Calculated properties

1. trigonal ordered Sn0.5Si0.5C (P3m1), on the lattice of PbSiC2: GLLB-SC hole effective mass (harmonic mean over directions) 0.438 m0
2. trigonal ordered Mg0.25Zn0.75S0.75Te0.25 (P3m1): DFT (PBEsol) minimum optical phonon frequency ω_min at the Γ point (imaginary modes negative) 42.17 cm^-1